DFT results

Ba2YTaO6 (I4/m), (100) surface, 11.8 Å film by PBEsol → surface energy γ 1.1 J/m²
Ta6Zn7 (No. 166), (10-11) face, film thickness 4.3 Å by r²SCAN+SOC (remark: doubtful: it includes the strain energy of another functional's geometry) → surface energy γ 2.4 J/m²